Simulation summary

Calculations on BaCaGaGe [Amm2] with r²SCAN yield a per-atom electron population of the occupied Ge(4s) states of 1.5, a centre of gravity of the occupied Ge 4s states with respect to the Fermi energy of -7.87 eV, a per-atom electron population of the occupied Ge(4p) states of 3.6 and a centre of gravity of the occupied Ge 4p states with respect to the Fermi energy of -1.76 eV.